Computed values

* ordered W0.5Mo0.5O3 (P3m1), 33% unlike-species pairs, P3m1 ordering: r²SCAN ΔHf -2.2 eV atom⁻¹
* C6H8N10O10 (P-1), biaxial ε∥ = -0.5%, (001) plane: r2SCAN+D3(BJ) (remark: doubtful) directionally averaged hole effective mass (harmonic mean) 2.602 m_e
* Pb3CdSe4 (I4/mmm): LDA ΔHf -0.5 eV atom⁻¹
* Li2YbErF8 (I-4): SevenNet-0 (machine-learned potential) c44 28.77 GPa, Poisson's ratio (Voigt–Reuss–Hill average) 0.355, longitudinal acoustic velocity (polycrystalline average) 4.488 km/s, transverse sound velocity vt of the polycrystalline aggregate 2.127 km/s, θD^el 309.8 K
* ordered AuIn0.5Al0.5S0.5Se1.5 (P1): HSE06 V/N 26 Å³/atom
* CoCu (P4/nmm), under an applied pressure of 10 GPa: PBEsol+SOC density of electronic states g(E) within roughly 0.2 eV on either side of the Fermi level 0.953 states/eV per atom, largest atomic spin magnetic moment 1.469 Bohr magnetons, maximum absolute m_orb over all atomic sites 0.064 Bohr magnetons
* ordered W0.5Mo0.5S0.5Se1.5 (P2_1/m), under an applied pressure of 0.5 GPa: vdW-DF2 directionally averaged hole effective mass (harmonic mean) 0.988 m_e
* CaAu5Ga2 (Immm): rev-vdW-DF2 calculated band-gap energy 0.0 eV
* ScNbN2 (P-3m1): PET-OMAD-S (machine-learned potential) V/N 11 Å³/atom
* H4CuO2Cl2 (Pmna), at 7.5 GPa: PBEsol+D3(BJ) net magnetic moment μ 0.1 μB/atom
* Nb2Os3Sn2 (R3m), -3% uniaxial strain parallel to [0001]: SCAN+rVV10 optical absorption threshold at 10 per micron 1.387 eV, reflectivity R(λ = 589 nm) 54.56 %, index of refraction at 589 nm 5.736, extinction coefficient k at 589 nm 2.262, index of refraction at 193 nm 1.683, extinction coefficient k at 193 nm 2.716
* Fe3Co3Pd2 (Fmmm): HSE06 net magnetic moment μ 1.9 μB/atom
* SrLaInO4 (I4mm): DSH calculated smallest valence-to-conduction band gap at the same k-point 6.363 eV
* Y2Ag5Si2 (P4/mmm): SevenNet-l3i5 (machine-learned potential) Voigt–Reuss–Hill shear modulus 22.90 GPa, Hill-averaged Young's modulus 62.91 GPa, c11 112.6 GPa, c12 83.19 GPa, c13 65.12 GPa, c33 100.2 GPa
* Sr2Au6In (Fm-3m): PBEsol (remark: doubtful) density of electronic states g(E) within roughly 0.2 eV on either side of the Fermi level 0.252 states/eV per atom
* GdCoAl5 (P4/mmm): r²SCAN net magnetic moment μ 1.0 μB/atom